First-principles data

Q: What does B3LYP-D4/C-PCM with 12 explicit outer waters give for [La(C<sub>2</sub>H<sub>4</sub>O<sub>7</sub>P<sub>2</sub>)(H<sub>2</sub>O)<sub>5</sub>]⁻ dissolved in water (dodecahedral, singlet, ligand bound by 3 phosphoryl O, protonated at alcohol O; ligand, in any protonation state: 1-hydroxyethane-1,1-diphosphonate)?
A: The average La–O(phosphoryl) bond length is 2.558 angstrom, the average La–OH₂ bond length is 2.672 angstrom, the count of donated hydrogen bonds to outer-sphere water is 6 and the count of accepted hydrogen bonds from outer-sphere water is 11.